According to GGA-PBEsol, ordered Hf₀.₅Ti₀.₅S₂ (space group Cmmm) has a calculated energy separation between the highest filled and lowest empty states of 0.000 eV.